First-principles data

rev-vdW-DF2//r2SCAN+rVV10 predicts that the etch step (*O)3GeF + HF(g) → (*O)2GeF2 + *OH (HF breaking the Ge-O back bond; Ge in place of the reacting Si atom) on α-cristobalite SiO₂ cut along the (101) plane and hydroxylated to 4.9 Q³ Si–OH groups per nm² (1.63 nm² supercell) (remark: not checked against measurements) has an adsorption energy before reaction (negative if bound) of -0.62 eV, a reaction energy (from the separated reactants to the product) of -0.17 eV and a reaction energy (from the separated reactants to the product, at the best site found) of -0.24 eV.

rev-vdW-DF2//r2SCAN+rVV10 predicts that the reaction Si4H10(g) → Si2H5* + Si2H5* (dissociative adsorption) at the two atoms of one dimer (bare Si and bare Si) on otherwise H-covered Si(001)-2×1 (2.36 nm² cell) (remark: not checked against measurements) has an adsorption energy before reaction (negative if bound) of -0.75 eV and a reaction energy (from the separated reactants to the product) of -2.66 eV.